First-principles data

[ωB97X-D3(BJ)] gas-phase formation of MoO(CH₃S)Cl₃ and HCl from MoOCl₄ and CH₃SH by protonolysis: newly formed Mo–S bond distance in product 1 = 2.28 Å, Mo–S Mayer bond order in the first product (new bond) = 1.39, Hirshfeld atomic charge of molybdenum in product 1 = 0.75 e, length of the new hydrogen–chlorine bond in the second reaction product = 1.28 Å, Mayer bond order of the new H-Cl bond in the second product = 0.99